* Na3HF2 (Immm): AFQMC cohesive energy 3.315 eV/atom
* InAlB2P4 (Pmm2): AFQMC cohesive energy 4.225 eV/atom
* RbKHgSe (I-4m2): AFQMC cohesive energy 2.091 eV/atom
* InAl3P4 (Amm2): AFQMC cohesive energy 4.074 eV/atom